DFT results

When GaMn6C in R-3 is calculated with r²SCAN, the cell volume per atom is 12.9 Å³ per atom.
We ran r²SCAN+U shifted to the HSE06 gap on CUBICON-type VNa3P3O9N and found that its n∞ is 1.62, its electronic contribution to the dielectric constant is 2.64, its refractive index at a wavelength of 589 nm is 1.64, its constringence is 50, its direct absorption edge (α = 1 μm⁻¹) is 3.45 eV and its calculated offset of the absorption onset above the band gap is 0.02 eV.
When Zn3IrBa in P4/nmm is calculated with r²SCAN, the free-carrier plasma frequency is 4.42 eV, the √⟨v_F²⟩ is 5.81 ×10⁵ m/s, the bulk resistivity × electron mean free path is 16.9 ×10⁻¹⁶ Ω m², the smallest intraband plasma frequency is 4.22 eV, the largest principal plasma frequency is 4.52 eV and the electrical resistivity times electron mean free path (ρ·λ) for transport along the best axis is 16.7 ×10⁻¹⁶ Ω m².
We ran r²SCAN on GaNi6Ge in P4/mmm and found that its CIELAB lightness L* is 87, its CIELAB a* is -3, its b* is 6 and its CIE 1976 a,b chroma is 7.
We ran HSE on Fe2C in P-31m and found that its calculated electronic band gap is 0.00 eV.
We ran r²SCAN on KRhAs2O7 in P-1 and found that its zz component of the Rh electric-field-gradient tensor in its principal axis system is 2.44 ×10²¹ V/m² and its quadrupole asymmetry parameter for rhodium is 0.55.
When HfCr2MnS6 in R3 is calculated with r²SCAN, the density of states effective mass for electrons is 2.5 mₑ, the conduction band effective density of states Nc at room temperature is 9.8e+19 cm⁻³, the energy offset of the next same-spin conduction band is 0.33 eV, the energy distance to the bottom of the conduction band of opposite spin is 0.57 eV, the effective mass (holes) is 1.6 mₑ and the density-of-states mass md* for holes is 4.1 mₑ.
We ran r²SCAN on Co7Al12 in P-1 and found that its elastic constant C44 is 102 GPa, its elastic constant C55 is 103 GPa, its elastic constant C66 is 106 GPa, its elastic constant C14 is 5.6 GPa, its elastic constant C15 is 5.6 GPa and its elastic constant C16 is 0.9 GPa.